First-principles data

We ran LAK on r2SCAN geometries on an O atom (bonded to 2 Ga and 1 Zn at 1.91 to 2.04 Å) in amorphous InGaZnO4 of low density (4.75 g/cm³) (defect-free, quenched sample 5) (remark: such values missed their lab check; a learned potential made the glass) and found that its ¹⁷O quadrupolar coupling constant C_Q is 3.70 MHz.